First-principles data

Crystal  Symmetry  System  Method  Remark  Surface energy [J/m2]
LiCrGe2O6  C2/c  (001) surface, 10.2 Å film  HSE12  doubtful: it includes the strain energy of another functional's geometry  1.3
Pb3 S1 Se1 Te1  P21/m  (010) surface, 8.7 Å thick film  r²SCAN+rVV10  doubtful: it includes the strain energy of another functional's geometry  0.4
OsBiSe  P21/c  (001) surface, 12.0 Å film  optPBE-vdW  doubtful: it includes the strain energy of another functional's geometry  1.1
Ag5 Cu1  Cm  (010) surface, 5.6 Å thick film  HSE06  doubtful: it includes the strain energy of another functional's geometry  1.0
Ag1 C2 Nb4 Sn1  P-6m2  (11-20) surface, 6.3 Å thick film  r²SCAN+D3(BJ)  -  2.5
Ca2 F1 N1  Fd-3m  (001) surface, 7.4 Å thick film  HSE06  -  0.6
Ag2 As1 S4 Tl1  I222  (010) surface, 10.1 Å thick film  WC  doubtful: it includes the strain energy of another functional's geometry  0.2
As3 Sc2 Ti1  I4/mmm  (110) surface, 8.0 Å thick film  SevenNet-0 (machine-learned potential)  -  0.5
Au5 Zn2  C2/c  (100) surface, 12.7 Å thick film  r²SCAN+SOC  doubtful: it includes the strain energy of another functional's geometry  1.2
CaCu2O3  Pmmn  (100) surface, 4.1 Å film  SevenNet-0 (machine-learned potential)  -  0.6
Rh2Co3  I4/mmm  (101) surface, 7.7 Å film  PBEsol  -  2.8
C4 Ca1 O4  I41/amd  (110) surface, 4.9 Å thick film  PBEsol  -  0.4
Al3 Cu2 Ni2  R3m  (11-20) surface, 4.0 Å thick film  r2SCAN  -  1.6
Al2 As4 B1 In1  R3m  (11-20) surface, 3.9 Å thick film  r²SCAN+D3(BJ)-ATM  doubtful: it includes the strain energy of another functional's geometry  0.5
O1 S1 Zn2  I-42d  (110) surface, 7.0 Å thick film  r2SCAN  -  0.7
Cr1 Rh2  Cmcm  (010) surface, 13.7 Å thick film  PBEsol  -  3.2